Pd9Zn3B (P21/c) was studied in r2SCAN, where its bulk modulus equals 164 GPa.

Within r2SCAN, ZnSb2O4 (P42/mbc) is found to have a bulk modulus of 54 GPa.

zirconium nickel stannide half-Heusler was studied in r²SCAN+rVV10, where its bulk modulus equals 136 GPa.

TaNbS3 (P6322) was studied in r2SCAN, where its bulk modulus equals 106 GPa.